DFT results

When the Zn-Y pair (Zn_Al–Y_Al) in w-aluminum nitride (charge 0, spin 1/2, about Cs symmetry, nucleus: N with 2 Al at 1.86 to 1.87 Å, 1 Zn at 2.07 Å and 1 Y at 2.17 Å, with the most spin) is calculated with r²SCAN on HSE06 geometries, the ¹⁴N NQCC is 4.32 MHz and the N↑ − N↓ in the atom's Voronoi cell is 0.539 electrons.